DFT results

When Y$_{3}$In$_{2}$AlN$_{6}$ (space group P4mm) is calculated with GGA-PBE, the lattice parameter along the a axis is 3.404 Å, the lattice constant c is 13.88 Å, the mass density is 6.271 g cm⁻³ and the mean NN distance is 2.229 Å.
When CoNi2Cu2 (space group R-3m) is calculated with GGA-PBEsol, the lattice parameter along the a axis is 2.471 Å, the lattice constant c is 30.43 Å, the mass density is 9.394 g cm⁻³, the mean NN distance is 2.448 Å, the shortest Co–X distance (X in the first shell) is 2.433 Å and the largest Co–ligand distance in the first coordination shell is 2.471 Å.